{"formula": "Pb2Cd3SnSe6", "sg": "P3m1", "xc": "LAK", "threshold energy for strong absorption (10 per micrometer) [eV]": 1.580, "reflectivity at 589 nm [%]": 42.64, "refractive index at a wavelength of 589 nm": 4.454, "imaginary part of the refractive index at 589 nm": 1.146, "refractive index at a wavelength of 193 nm": 1.104, "imaginary part of the refractive index at 193 nm": 1.381}